DFT results

## Hf6C5 (C2/m, No. 12), Cl substituting for C (ClC) (site 3 of 3), 6.67% Cl
r2SCAN meta-GGA results
density of states within about 0.4 eV of the Fermi level: 0.266 states/eV per atom

## BiCdO2Cl, neutral Cd-site vacancy (VCd) in a sheet, 20-atom cell
RPBE+D3 results
calculated widest gap near the Fermi level: 2.303 eV
calculated gap between filled and empty levels: 0.852 eV